DFT results

* 4H-CSi, Zn-for-Si substitution (Zn_Si), lowest-energy configuration for each charge state: HSE06 hybrid DFT (remark: not checked against measurements) change in formation energy at a hydrostatic volume change of -1.5% (charge -1, Fermi level at the valence band top) 120 meV, change in formation energy at a hydrostatic volume change of +1.5% (charge -1, Fermi level at the valence band top) -120 meV, change in formation energy at -2% biaxial strain in the (001) plane (charge -1, Fermi level at the valence band top) 128 meV, change in formation energy at +2% biaxial strain in the (001) plane (charge -1, Fermi level at the valence band top) -354 meV, change in formation energy at -1% strain under uniaxial stress along [100] in the most favourable orientation (charge -1, Fermi level at the valence band top) -51 meV, change in formation energy at +1% strain under uniaxial stress along [100] in the most favourable orientation (charge -1, Fermi level at the valence band top) -121 meV